r2SCAN+rVV10 run on P63/mmc La(0001) on Fd-3m HfW2(111) finished: work of separation W_sep = 3.74 J m-2, shortest nearest-neighbour distance across the interface = 2.88 Å, contact potential Vc = -1.78 eV
r2SCAN+rVV10 with HSE06 band edges run on CuAl₂(101)/cubic La₂O₃(110) (remark: this method failed a lab check: a barrier's change between two metals on one substrate) finished: ΦBn = 0.78 eV, ΦBp = 4.13 eV